Computed values

r²SCAN run on Al₂Co₂IrMn₂Rh (#115) finished: DOS at the Fermi level (SOC included) = 0.44 per eV per atom, cohesive energy per atom with spin-orbit coupling (SOC) = 4.89 eV/atom
r²SCAN run on CuIr₂Mg₃Y₃ (#189) finished: DOS at the Fermi level (SOC included) = 0.61 per eV per atom, cohesive energy per atom with spin-orbit coupling (SOC) = 4.32 eV/atom
r²SCAN run on HfPdPt₆ (#123) finished: DOS at the Fermi level (SOC included) = 0.86 per eV per atom
r²SCAN run on Ni₂Pt (#63) finished: DOS at the Fermi level (SOC included) = 1.20 per eV per atom, cohesive energy per atom with spin-orbit coupling (SOC) = 4.80 eV/atom